Computed values

[B3LYP-D4/C-PCM with no outer waters] [Sn(C6H5O7)(H2O)]⁻(aq), distorted seesaw, singlet, ligand bound by 1 alcohol O and 2 carboxyl O, protonated at carboxyl O; ligand, in any protonation state: citrate: bond length from Sn to the ligand's alcohol O = 2.130 Å, shortest bond length from Sn to the ligand's carboxyl O = 2.211 Å, longest bond length from Sn to the ligand's carboxyl O = 2.273 Å, bond length from Sn to water = 2.766 Å